Simulation summary

Zr2TiC3 in P-3m1, dilute Sn solute
functional: PBEsol
solution energy of Sn: 3.63 eV
solution energy of Sn referenced to its chemical potential at saturation: 3.77 eV
change in supercell volume due to one Sn atom: 18.6 Å3

TbP3S6 in P2_1/m
functional: r2SCAN+rVV10
remark: 4f moments left out
net magnetic moment μ: 0.0 μB per atom

Zr2CrFe3 in Pm
functional: r2SCAN
density: 7.29 g cm⁻³

Sn2Ca2As3P(10-1) surface in C2
functional: r2SCAN+rVV10
remark: perhaps lowered by a distortion
surface energy: 0.7 J/m2